Simulation summary

Ru-Ni-Pt-Al compound Ru3NiPt2Al6 (Cmmm) by TPSS → mean density of states in a window of roughly ±0.4 eV centred on E_F 0.280 states/eV per atom
vanadium hafnium silicide (V2HfSi) (Fm-3m), +1% uniaxial strain along [001] by PBEsol (remark: doubtful) → theoretical density 8.897 g/cm³, mean distance to the closest neighbouring atom 2.654 Å, shortest center-to-vertex distance in the V coordination polyhedron 2.654 Å, distance from V to its farthest first-shell neighbor 2.654 Å, average transverse strain -0.453 %